Calculated properties

[r2SCAN ΔSCF on r2SCAN+rVV10 geometries] hydroxylated anatase TiO2 (001) facet with 4.7 singly coordinated OH groups per nm², N atom (bonded to 3 H, and to Ti of the surface) of intact adsorbed NH3, adsorbate coverage of 0.78 per nm² (remark: not checked against measurements; the real surface's full reconstruction is left out; at best metastable, as a reacted form is lower): N 1s binding energy shift relative to N bonded to 3 H in gas-phase NH3 = 0.35 eV, N 1s CLS in the initial-state approximation, relative to N bonded to 3 H in an isolated NH3 molecule = 2.41 eV, core-hole screening part of the N 1s CLS relative to N coordinated to 3 H in an isolated NH3 molecule = -2.06 eV
[r2SCAN ΔSCF on HSE06 geometries] Si3N4/Al0.25Ga0.75N system (polar Al0.25Ga0.75N orientations), N atom (bonded to 2 Si at 1.74 to 1.75 Å and 1 Al at 1.90 Å; 0.0 Å from the defect's centre; 1.1 Å into the amorphous Si3N4 from the interface at the metal face (0001) of Al0.25Ga0.75N) at an N dangling bond (backed by two Si and one Al) (charge -1; 1.1 Å into the amorphous Si3N4 from the interface at the metal face (0001) of Al0.25Ga0.75N) in a stack (remark: atoms' shifts narrowly missed their lab check; one small model of the interface; includes this model's interface dipole): ΔEB(N 1s) with respect to the mean EB inside the Al0.25Ga0.75N without the defect = -1.06 eV
[r2SCAN ΔSCF on HSE06 geometries] SiO2 on GaN(1-100), N atom (bonded to 1 Si at 1.76 Å and 3 Ga at 1.92 to 2.02 Å; 2.0 Å from the defect's centre; 0.9 Å into the GaN from the interface) at a Ga dangling bond (backed by three N) (charge 0; spin moment 1 μB; 0.6 Å into the GaN from the interface) in a stack (remark: atoms' shifts narrowly missed their lab check; one small model of the interface; the mean of any spin-split line): ΔEB(N 1s) with respect to the mean EB inside the GaN without the defect = -0.07 eV
[r2SCAN ΔSCF on r2SCAN+rVV10 geometries] bare (001) surface of monoclinic HfO2, N atom (bonded to 3 Si) of intact adsorbed trisilylamine, adsorbate coverage of 0.95 per nm² (remark: not checked against measurements; the surface is metastable, as it has a lower form; at best metastable, as a reacted form is lower; a bond of the surface opens): N 1s binding energy shift relative to N bonded to 3 Si in gas-phase SiH3(NSi2H6) = -0.56 eV, N 1s CLS in the initial-state approximation, relative to N bonded to 3 Si in an isolated SiH3(NSi2H6) molecule = 0.59 eV, core-hole screening part of the N 1s CLS relative to N coordinated to 3 Si in an isolated SiH3(NSi2H6) molecule = -1.15 eV
[RPBE ΔSCF on r2SCAN+rVV10 geometries] clean Ir(111) surface, N atom (bonded to 2 C and Ta; N-C 1.45 Å, N-Ta 2.08 Å) of intact adsorbed Ta(NMe2)5, adsorbate coverage of 0.98 per nm² (remark: not checked against measurements; partly dissociated, with a bond stretched by over 18%; the hole is probably overscreened in this small cell; a charge-transfer final state, so the main line may lie higher): core-level N 1s binding-energy shift (relative to N bonded to 2 C and Ta in gaseous Ta(NMe2)5, a mean over 5 such atoms, after adding the adsorbate-free surface's work function) = 0.21 eV
[PBEsol ΔSCF on r2SCAN+rVV10 geometries] amorphous InGaZnO4 surface with OH at an areal density of 6.9 nm⁻², N atom (in C8H19N2OW; bonded to C and W, and to Ga of the surface) of the adsorbed product of the step O-W(NtBu)2(NMe2)* + H2O → O-W(NtBu)2(OH)* + HNMe2 (earlier: W(NtBu)2(NMe2)2 binds at O-H and loses NMe2 as HNMe2), adsorbate coverage of 0.86 per nm² (remark: not checked against measurements; one small patch, and a learned potential made the glass; the surface is metastable, as it has a lower form; the product may have lower forms): core-level N 1s binding-energy shift (relative to N bonded to C and W in gaseous W(NtBu)2(NMe2)2) = -0.02 eV
[r2SCAN ΔSCF] h-BN, B_N–Be_B pair, at the measured lattice, charge +3, atom: N with 4 B at 1.54 to 1.58 Å, 1.5 Å from the defect (remark: such values missed their lab check): N 1s core-electron binding energy shift (ΔCEBE) relative to the pristine lattice = 4.43 eV, initial-state component of the nitrogen 1s XPS chemical shift, referenced to the defect-free host = 4.61 eV, final-state contribution to the N 1s core-level shift relative to the perfect crystal = -0.18 eV
[r2SCAN ΔSCF on HSE06 geometries] Si3N4/GaN system (polar GaN orientations), N atom (bonded to 2 Si at 1.67 to 1.74 Å and 1 Ga at 1.97 Å; 2.7 Å from the defect's centre; 1.2 Å into the amorphous Si3N4 from the interface at the Ga face (0001) of GaN) at an N vacancy (charge +1; 3.4 Å into the amorphous Si3N4 from the interface at the Ga face (0001) of GaN) in a stack (remark: atoms' shifts narrowly missed their lab check; one small model of the interface): N 1s binding energy shift with respect to the same atom without the defect = 0.91 eV
[PBEsol ΔSCF on HSE06 geometries] Al2SiO5-covered GaN(0001), N atom (bonded to 1 H at 1.01 Å and 3 Ga at 1.95 to 1.96 Å; bonded to the added H; 6.4 Å into the GaN from the interface at the N face (000-1) of GaN) at interstitial H (charge +1; 5.4 Å into the GaN from the interface at the N face (000-1) of GaN) in a stack (remark: atoms' shifts narrowly missed their lab check; one small model of the interface): N 1s binding energy shift with respect to the same atom without the defect = 1.10 eV, N 1s binding-energy shift excluding final-state screening, vs. the same atom with no defect = 0.72 eV, final-state contribution to the N 1s core-level shift relative to the same atom without the defect = 0.38 eV
[RPBE ΔSCF on r2SCAN+rVV10 geometries] clean NiSi(010) (Pnma setting, b the shortest axis), N atom (bonded to 2 C and Ta) of intact adsorbed Ta(NtBu)(NEt2)3, adsorbate coverage of 0.44 per nm² (remark: not checked against measurements; the thin slab distorts; the surface is metastable, as it has a lower form): core-level N 1s binding-energy shift (relative to N bonded to 2 C and Ta in gaseous Ta(NtBu)(NEt2)3, after adding the adsorbate-free surface's work function) = 0.40 eV
[PBEsol ΔSCF on r2SCAN+rVV10 geometries] hydroxylated w-ZnO(0001) with a bridging OH coverage of 5.6 nm⁻², N atom (in C7H19N2Sn; bonded to 2 C and Sn, and to Zn of the surface; one of 2 alike) of the adsorbed product of the step O-H* + Sn(iPr)(NMe2)3 → O-Sn(iPr)(NMe2)2* + HNMe2, adsorbate coverage of 0.92 per nm² (remark: not checked against measurements; the slab has an unscreened polarization field; the product may have lower forms): core-level N 1s binding-energy shift (relative to N bonded to 2 C and Sn in gaseous Sn(iPr)(NMe2)3) = -1.71 eV
[RPBE ΔSCF on r2SCAN+rVV10 geometries] clean Ru(0001) surface, N atom (bonded to 2 H and C, and to Ru of the surface) of intact adsorbed (3-aminopropyl)triethoxysilane, adsorbate coverage of 0.63 per nm² (remark: not checked against measurements): core-level N 1s binding-energy shift (relative to N bonded to 2 H and C in gaseous APTES, after adding the adsorbate-free surface's work function) = 0.11 eV
[r2SCAN ΔSCF on r2SCAN+rVV10 geometries] amorphous Al2O3 with 7.2 OH per nm², N atom (bonded to 2 C and W, and to Al of the surface) of intact adsorbed W(NtBu)2(NMe2)2, coverage 0.45 per nm² (remark: not checked against measurements; one small patch, and a learned potential made the glass; the surface is metastable, as it has a lower form; at best metastable, as a reacted form is lower): N 1s CLS vs. N bonded to 2 C and W in the free W(NtBu)2(NMe2)2 molecule = 0.23 eV, initial-state part of the N 1s shift (relative to N bonded to 2 C and W in gaseous W(NtBu)2(NMe2)2) = 0.74 eV, final-state (screening) part of the N 1s shift (relative to N bonded to 2 C and W in gaseous W(NtBu)2(NMe2)2) = -0.51 eV
[r2SCAN ΔSCF on r2SCAN+rVV10 geometries] bare Ti(0001), N atom (in H3N2; bonded to 2 H and N, and to Ti of the surface) of the adsorbed product of the step N2H4 → NHNH2* + H* (N2H4 dissociates at a bond to H), coverage 0.84 per nm² (remark: not checked against measurements; the product may have lower forms): work-function-corrected N 1s BE shift (adsorbate-free surface Φ added) relative to N bonded to 2 H and N in gas-phase N2H4 = -0.86 eV, N 1s XPS shift, initial-state part (ref. N bonded to 2 H and 1 N in N2H4 gas, Φ of adsorbate-free surface added) = 2.85 eV, final-state part of ΔBE(N 1s) vs. N bonded to 2 H and N in N2H4(g) (work function Φ of the adsorbate-free surface added) = -3.71 eV
[r2SCAN ΔSCF on r2SCAN+rVV10 geometries] clean Cu(111) surface, N atom (bonded to 2 C and Si) of intact adsorbed (di-sec-butylamino)silane, adsorbate coverage of 1.14 per nm² (remark: not checked against measurements): core-level N 1s binding-energy shift (relative to N bonded to 2 C and Si in gaseous SiH3(NsBu2), after adding the adsorbate-free surface's work function) = -0.58 eV, initial-state part of the N 1s shift (relative to N bonded to 2 C and Si in gaseous SiH3(NsBu2), after adding the adsorbate-free surface's work function) = 1.64 eV, final-state (screening) part of the N 1s shift (relative to N bonded to 2 C and Si in gaseous SiH3(NsBu2), after adding the adsorbate-free surface's work function) = -2.22 eV
[PBEsol ΔSCF on r2SCAN+rVV10 geometries] bare C54-TiSi2(001), N atom (in C4H10N; bonded to 2 C, and to Si and Ti of the surface) of reacted Ta(NtBu)(NEt2)3 (split into C12H29N3Ta (on Si and Ti) and C4H10N (on Si and Ti)), coverage 0.64 per nm² (remark: not checked against measurements; the thin slab distorts; the surface is metastable, as it has a lower form; other products may be lower): core-level N 1s binding-energy shift (relative to N bonded to 2 C and Ta in gaseous Ta(NtBu)(NEt2)3, after adding the adsorbate-free surface's work function) = -0.38 eV
[HSE06 ΔSCF on r2SCAN+rVV10 geometries] β-Si3N4(0001) (6.0 NH2/nm², 6.0 NH/nm²), N atom (in a molecule with no bond to the surface; bonded to C and Mo; one of 2 alike) of intact adsorbed Mo(NtBu)2(NMe2)2, adsorbate coverage of 0.67 per nm² (remark: not checked against measurements): core-level N 1s binding-energy shift (relative to N bonded to C and Mo in gaseous Mo(NtBu)2(NMe2)2) = -0.58 eV